We ran DFT (r2SCAN) on an As vacancy with added 2 F near the interface of Al2O3 on cation-terminated In0.5Ga0.5As(001) (2.0 Å into the In0.5Ga0.5As from interface 1, the upper cation-terminated (001) face of In0.5Ga0.5As against Al2O3) (remark: one site in one model; a metastable level in HSE06; the same calculation in HSE06 missed its lab check) and found that its thermodynamic charge-state transition energy (0/-1) from the valence band top of In0.5Ga0.5As is 0.16 eV.